Re on W's site in 2H-WSe2 (space group P63/mmc) (2H polytype, at the measured lattice, charge -1, atom: Se with 2 W at 2.52 to 2.56 Å and 1 Re at 2.55 Å, 2.5 Å from the defect) was studied in PBEsol ΔSCF on r2SCAN geometries (remark: such values missed their lab check, which had only other elements), where its Se 3d core-level shift (CLS) referenced to the ideal bulk crystal equals -0.39 eV.